Simulation summary

| crystal | symmetry | method | remark | energy of mixing from Ge3Sn and Ge3C in the P3m1 structure [meV/atom] |
|---|---|---|---|---|
| CGe9Sn2 | Cm, #8 | PBE+D3 | doubtful: it includes the strain energy of another functional's geometry | -12.61 |